First-principles data

reaction RuF4* → RuF3* + F* on Al-terminated RuAl(100) precovered with 5.6 CH3 per nm², lateral cell area: 1.07 nm²; rev-vdW-DF2 (remark: the layer rearranges into a higher form than its reference, and a lower one may exist); transition-state Ru–F bond length for the bond being broken: 2.67 Å; magnitude of the TS imaginary frequency with the slab atoms held fixed: 197 cm⁻¹; Bader charge on the adsorbate in the transition state (net): -3.12 e; ZPE correction to the forward barrier: -0.04 eV
reaction RuF* → Ru* + F* on Ru/Si-terminated CsCl-type RuSi(110); rev-vdW-DF2; transition-state Ru–F bond length for the bond being broken: 2.03 Å; magnitude of the TS imaginary frequency with the slab atoms held fixed: 118 cm⁻¹; Bader charge on the adsorbate in the transition state (net): -0.95 e; ZPE correction to the forward barrier: -0.01 eV
RuH2(PF3)3* → RuH2(PF3)2* + PF3* on Ru(0001); rev-vdW-DF2 (remark: an earlier saddle may be higher); transition-state Ru–F bond length for the bond being broken: 2.69 Å; magnitude of the TS imaginary frequency with the slab atoms held fixed: 23 cm⁻¹; Bader charge on the adsorbate in the transition state (net): -0.34 e; ZPE correction to the forward barrier: 0.02 eV